DFT results

According to r²SCAN-D4//ωB97X-D3(BJ), the gas-phase dissociative electron attachment e⁻ + Cu(nacnac)(CNMe) → Cu(CNMe) + nacnac⁻ (CNMe: methyl isocyanide, nacnac: N,N'-dimethyl-2,4-pentanediiminato) (remark: not checked against measurements) has a thermochemical reaction threshold ΔE(0 K) of 2.74 eV.

At the LAK on r²SCAN geometries level, an O atom (bonded to 4 Zn; 3.39 Å from the defect) at an O vacancy (charge +2; the missing O was bonded to 1 In and 3 Zn; nearest metals Zn at 2.2 Å, Zn at 2.2 Å, In at 2.6 Å, Zn at 2.6 Å and Zn at 3.5 Å) in amorphous indium zinc oxide with an atomic In:Zn ratio of 1:3 (remark: such values missed their lab check; a learned potential made the glass) shows a ¹⁷O quadrupole coupling constant (C_Q) of 3.41 MHz.

At the HSE06-D3(BJ)//r²SCAN+rVV10 level, the reaction Zr* + THF(g) → Zr(THF)* at the added Zr atom (originally bonded to 6 F) on β-ZrF4(100) with one extra ZrF4 unit (1.54 nm² cell) (remark: not checked against measurements) shows a ΔE of ligand uptake of -1.46 eV.

At the r²SCAN ΔSCF on r²SCAN+rVV10 geometries level, a C atom (bonded to 3 H and N; one of 2 alike) of intact adsorbed SiMe3(NMe2) on bare amorphous Al2O3 (coverage 0.90 per nm²) (remark: its lab check passed, but had no case like this; one small patch, and a learned potential made the glass; at best metastable, as a reacted form is lower) shows a binding energy E_b of the carbon 1s level with respect to the vacuum level of the surface without adsorbates (calibrated to one measured line) of 291.77 eV.

According to RPBE on r²SCAN geometries, In migration by the interstitial mechanism in TiSi [Pnma] (axes b < c < a) (remark: not checked against measurements) has an activation energy for migration in the [100] direction of 2.05 eV, a 3D migration barrier of 2.65 eV, a solution energy at the highest saddle point, relative to bulk In of 7.73 eV, a ΔE (true interstitial − most stable form, on a host atom's site) of 1.79 eV and a migration barrier for purely interstitial diffusion, without occupying a host lattice site of 0.85 eV.

According to HSE06 (partly with r²SCAN force constants) + T-matrix and Boltzmann transport, a Sr-on-Zn substitution (Sr_Zn) in B4 ZnO (neutral, 1e20 defects/cm³, averaged over directions) (remark: the same calculation in r2SCAN missed its lab check) has a lattice thermal conductivity (LTC) at T = 200 K of 49.5 W/m-K, a lattice thermal conductivity (LTC) at T = 400 K of 25.2 W/m-K and a lattice thermal conductivity (LTC) at T = 600 K of 16.7 W/m-K.

According to DFT (PBEsol), randomly placed Ag atoms on Ni sites in NiSi [Pnma] (12.0 per 100 lattice sites, or 24% of the Ni sites) has a typical Ag–Ag nearest-neighbor distance of 2.78 Å, a typical d_NN(Ag→Ni) of 2.71 Å, a typical d_NN(Ag→Si) of 2.45 Å, a typical Ni–Ni nearest-neighbor distance of 2.68 Å, a typical d_NN(Ni→Si) of 2.28 Å and a typical Si–Si nearest-neighbor distance of 2.60 Å.

At the DD-r²SCAN level, the Hf-vacancy pair (Hf_In–Va_Ga) in monoclinic InGaZnO4 [P2/m] (with its cations ordered, on the In site with 6 O neighbours at a mean 2.19 Å, net spin 0 μB at charge +2 and 1 μB at charge +1, in a metastable form at charge +2 and +1) (remark: the same atoms are lower as another defect; the spin is unsure; may be a broken-symmetry spin state; such values missed their lab check) shows a vertical emission energy for radiative capture of an electron by the defect in charge state +2 of 1.36 eV, a vertical photoionization energy for electron emission from charge state +1 of 3.80 eV, a vertical emission energy for radiative hole capture at charge state +1 of 0.28 eV and a vertical absorption energy for exciting a valence band electron to the defect at charge +2 of 2.73 eV.

At the r²SCAN+rVV10 level, the reaction Si-Si + H2S → Si-SH + H-Si of one molecule with one Si-Si bond in a-SiC:H with 42 at.% H (modeled as Si40C44H60) (lowest found in a search over such bonds) (remark: barely checked against measurements; the glass is a bond-switching model; probably about 0.2 eV too low, to judge by coupled cluster on molecules) shows an E_TS (vs. free gas + empty glass) of 0.89 eV.

At the HSE06 hybrid DFT level, the C-Ti pair (C_O–Ti_Ga) in monoclinic Ga2O3 (charge 0, spin 1/2, on the Ga site with 6 O at a mean 2.00 Å and the O site with 3 Ga at a mean 1.87 Å, about Cs symmetry, nucleus: Ga with 4 O at 1.83 to 1.87 Å, 3.32 Å from the atom with the most spin, mean of 2 alike) (remark: this charge is never the stable one) shows a ⁶⁹Ga quadrupole coupling constant of 13.7 MHz, a η_Q of 0.68, a Voronoi spin population of the atom of -0.001 electrons and an atomic p spin population ρ_p (PAW sphere) of -0.001 electrons.

According to r2SCAN meta-GGA, I bound to the Al vacancy in cubic PtAl2 [Fm-3m] (I next to 4 Pt and 6 Al, including the vacancy's formation, I taken from I2 gas, removed Al referred to the pure element) (remark: not checked against measurements) has a solution energy without ZPE correction of 3.11 eV and a ZPE-corrected solution energy of 3.13 eV.

According to PBEsol ΔSCF on r²SCAN+rVV10 geometries, an N atom (in H6NSi2; bonded to 2 Si, and to Si of the surface) of reacted trisilylamine (split into SiH3 (on Ge) and H6NSi2 (on Si)) on clean Si0.5Ge0.5(100)-p(2×2) with buckled dimers (coverage 0.82 per nm²) (remark: not checked against measurements; one random arrangement of the alloy; other products may be lower) has a N 1s binding energy shift relative to N bonded to 3 Si in gas-phase SiH3(NSi2H6) of -1.58 eV.

At the r2SCAN meta-GGA level, the Ir interstitial (Ir_i) in zinc-blende GaAs (in its lowest form at each charge) shows a min eig(P_ij), elastic dipole tensor, q = -1, E_F − E_VBM = 0 (positive for expansion) of 7.1 eV, a middle eigenvalue of the elastic dipole tensor, charge state -1, E_F at the valence band maximum (positive for lattice expansion) of 7.5 eV and a maximum principal elastic dipole, charge -1, E_F − E_VBM = 0 (positive for expansion) of 10.1 eV.

At the HSE06 hybrid DFT level, a near-interface Si dangling bond with three Si back-bonds at HfSiO4/Si(001) (0.6 Å into the Si from interface 1, the upper (001) face of Si against HfSiO4, total charge 0, reaction: Si• + H2S → Si-SH + H) (remark: one path at one site in one model; the released atom ends up bonded, not free; an end point may not be fully relaxed; the path dips below its start; not checked against measurements) shows a reaction energy ΔE_r (E_FS − E_IS) of 0.29 eV.

At the HSE06 hybrid DFT level, a Mn-on-Ba substitution (Mn_Ba) in tetragonal perovskite BaTiO3 (with the pure elements as reservoirs) (remark: the perfect host is probably unstable at 0 K; a hybrid suits this metal reservoir poorly; not checked against measurements) shows a midgap formation energy of 2.40 eV, a favored charge state for the Fermi level at the gap center of 1 e, a ΔE_f(q = +1) with the Fermi energy at the VBM of 0.73 eV, a ΔE_f(q = 0) with the Fermi energy at the VBM of 2.96 eV and a ΔE_f(q = -1) with the Fermi energy at the VBM of 6.24 eV.

According to RPBE//r²SCAN+rVV10, the etch step (*O)3SiF + HF(g) + H2O(g) → (*O)2SiF2 + *OH + H2O(g) (HF breaking the Si-O back bond, with H2O as the proton's relay; biaxially strained by +2%) on (101) surface of α-cristobalite SiO2 with a single-silanol density of 4.9 nm⁻² (1.70 nm² cell) (remark: not checked against measurements; a better way to the gas may need less) has an energy required to desorb the volatile reaction product of 0.36 eV.

At the RPBE//r²SCAN+rVV10 level, the removal of one surface atom as MoBr3(g) on Br-adsorbed Mo(211) (θ = 12.4 Br/nm², initially adsorbate-free surface) (0.97 nm² cell) (remark: not checked against measurements; a rebuilt layer, which a real surface needn't reach; an upper bound; r2SCAN+rVV10's magnetism here may be an artefact) shows an E_rem, lowest value among the sites found, any ligands sourced from the surface of -0.10 eV.

According to r2SCAN meta-GGA, a freestanding [110]-oriented nanowire, 0.6 nm in diameter, of cubic TaC [Fm-3m] (8 atoms per repeat, as Ta4C4, 300 K, current along the wire) (remark: not checked against measurements; magnetic here, unlike the bulk, perhaps spuriously) has a ballistic conductance G_b with E_F shifted by -0.2 eV of 1.08 G₀, a ballistic conductance G_b with E_F shifted by -0.1 eV of 0.995 G₀, a ballistic conductance G_b with E_F shifted by +0.1 eV of 1.23 G₀ and a ballistic conductance G_b with E_F shifted by +0.2 eV of 2.81 G₀.

At the r2SCAN meta-GGA level, the C_Si–F complex near the interface between SiO2 and the polar faces of 4H-SiC (3.2 Å into the 4H-SiC from interface 1, the Si face, (0001), of 4H-SiC against SiO2) (remark: one site in one model; includes a wider rearrangement of the stack; its depth differs with its charge; the same calculation in HSE06 missed its lab check) shows a thermodynamic charge-state transition energy (+3/+1) measured from the valence band top of 4H-SiC of 0.16 eV.

According to HSE06 on r²SCAN geometries, a Zn atom (neighbours O at 1.98, 1.99, 2.17 and 2.20 Å; H at 1.67 Å; nearest metal Zn at 2.92 Å; 1.67 Å from the defect) at interstitial H (charge -1; as H on metal; nearest metals Zn at 1.7 Å, Zn at 2.0 Å, In at 2.0 Å, In at 2.8 Å and Zn at 3.3 Å) in amorphous In-Zn oxide (In:Zn = 1:2) (remark: such values missed their lab check; a learned potential made the glass; it may ionize in a larger cell; usually not the lowest form at this charge) has a ⁶⁷Zn NMR quadrupolar coupling parameter C_Q of -20.9 MHz and an asymmetry parameter η of the electric field gradient tensor of 0.71.

According to ωB97M-V/SMD//B3LYP-D4, Si-N bond cleavage in Si(NHSiH3)(NH2)2-NH2 (silicon nitride cluster model) by HO2⁻ in water, O-O bond of HO2⁻ retained (3 further explicit waters, etchant at 1 mol/L, associative path) (remark: this method missed its lab check; ωB97M-V's Si-N barriers are far below those from measured etch rates) has a ΔG‡(25 °C, largest rise from reactants or any earlier minimum) of 38.9 kJ mol⁻¹, a per-bond log10 TST rate (rate in s⁻¹) for 1 M etchant at T = 25 °C of 6.0 and a common logarithm of the per-bond second-order rate constant k_2 in L mol⁻¹ s⁻¹ (Eyring theory, 25 °C, infinite dilution) of 6.0.

At the ωB97X-D3(BJ) level, the reactant complex of the gas-phase protolysis Sc(OH)2Cl + H2O → Sc(OH)3 + HCl (singlet) shows a H–Cl separation for the bond created by the reaction of 2.72 Å and a Mayer bond order (MBO) of the H–Cl bond created during the reaction of 0.03.

According to HSE06 hybrid DFT, P on Te's site next to interstitial H in ZnTe [F-43m] (in its lowest form at each charge) (remark: not checked against measurements) has a relaxation volume ΔV_rel of the 0 charge state of -3.5 Å³, a dE_f/dε for biaxial strain in the (001) plane, tension positive, q = 0 of 10 meV/%, a strain derivative of the defect formation energy for uniaxial stress along [110] (tensile strain positive), charge state 0, minimum over defect orientations of -5 meV/% and a rate of change of the formation energy with uniaxial-stress tensile strain along [110], q = 0, highest value over orientations of 15 meV/%.

At the HSE06 hybrid DFT level, interstitial oxygen near the interface between amorphous HfO2 and the underlying amorphous InGaZn4O7 (4.0 Å into the amorphous InGaZn4O7 from interface 2, bonded to 1 O at charge +2, bonded to 4 Zn at charge -2) (remark: one site in one model; shallow levels aren't counted) shows an energetically favored charge state with the Fermi level at the top of the valence band of amorphous InGaZn4O7 of 2 e and a stable defect charge for the Fermi level at the bottom of the conduction band of amorphous InGaZn4O7 of -2 e.

According to r²SCAN+rVV10 + transition-state theory with a kT/h prefactor, a pristine Si-O bond near the interface of a monoclinic HfO2(001) layer on amorphous SiO2 (0.6 Å into the amorphous SiO2 from interface 1, total charge 0, reaction: Si-O + NH3 → Si-NH2 + H-O) (remark: one path at one site in one model; the bonds that change differ from those named; more than one step, with one saddle converged; not checked against measurements) has a decadic logarithm of the forward rate constant in 1/s, corrected for zero-point energy, at 125 °C of -5.5, a decadic logarithm of the forward rate constant in 1/s, corrected for zero-point energy, at 400 °C of 2.2, a base-10 logarithm of the reverse rate constant (s⁻¹) including zero-point energy at 125 °C of -1.8 and a base-10 logarithm of the reverse rate constant (s⁻¹) including zero-point energy at 400 °C of 4.4.

At the optB88-vdW//rev-vdW-DF2 level, the reaction Hf(cyclo[CCHCHCHCH])(NH)* → Hf(cyclo[CCHCHCHCH])* + NH* on Hf/N-terminated HfN(100) (remark: the same calculation in rev-vdW-DF2 missed its lab check) shows an activation energy from the adsorbed reactant of 2.32 eV.

At the HSE06+D3(BJ)//r²SCAN+rVV10 level, Co_6/ML-MoTe2 (ML = monolayer) (unreacted with the surface) (remark: the same calculation in r2SCAN+rVV10 missed its lab check; an atom lies within the surface; a larger cell may hold a lower, longer shape; rests on an intact structure that is metastable against reacting with the surface; the program warned about an electronic state; the flat form isn't level) shows an E(heaped or upright) − E(flat-lying) of 0.12 eV.

According to r2SCAN meta-GGA, an O atom (bonded to 1 Ga and 2 Zn; 3.58 Å from the defect) at interstitial H (charge +1; as a hydroxyl; nearest metals Ga at 2.4 Å, Zn at 2.5 Å, Ga at 2.6 Å, Ga at 3.0 Å and Ga at 3.1 Å) in amorphous gallium zinc oxide with an atomic Ga:Zn ratio of 2:1 (remark: such values missed their lab check; a learned potential made the glass; the sign means little, as η is near 1) has a ¹⁷O quadrupole coupling constant (C_Q) of 4.60 MHz and an asymmetry parameter η of the electric field gradient tensor of 0.93.

According to r²SCAN-D4/SMD//B3LYP-D4, the cluster-model (Si10, H-capped, (100)-like) edge SiHF-Si bond under oxidation by H2O2 with NH3 in aqueous solution (3 further explicit waters, etchant at 1 mol/L, its parts already together, multistep oxidation) (remark: this method missed its lab check; the change with temperature is unreliable) has a log10(k_Eyring/s⁻¹) per bond at 80 °C with 1 mol/L pre-associated etchant of 7.6.

At the r²SCAN+rVV10 level, ZrCl4 adsorbed on germanium (100)-(2×1) with one SH and one H on every dimer, the SH groups lined up on the same side of the row (coverage 0.78 per nm², intact) (remark: not checked against measurements) shows a binding energy to the surface (negative if bound) of -0.95 eV.

At the ωB97X-D3(BJ) level, the homogeneous gas reaction in which ScBr3 and Al(C2H5)3 swap ligands to yield Sc(C2H5)Br2 and Al(C2H5)2Br shows a reaction entropy change ΔS at 298 K and a pressure of 1 bar of 17.0 J/(mol K) and a ΣZPE(products) − ΣZPE(reactants) of -1.7 kJ mol⁻¹.

At the r2SCAN meta-GGA level, Al on Hf's site next to La on Zr's site in HfZrO4 [Pc] (polar orthorhombic phase, Hf and Zr in alternate (001) planes, charge -2) shows an average Bader charge of 2 O atoms 3.1 Å from the defect center (higher-valued of 2 types at that distance) of -1.34 e, a Bader atomic charge at a single O site (distance to defect centre: 3.2 Å) of -1.32 e, a Bader atomic charge at a single O site (distance to defect centre: 3.4 Å) of -1.43 e, a Bader atomic charge at a single Zr site (distance to defect centre: 3.6 Å) of 2.64 e, a Bader atomic charge at a single O site (distance to defect centre: 3.6 Å) of -1.41 e and a Bader atomic charge at a single O site (distance to defect centre: 4.0 Å) of -1.33 e.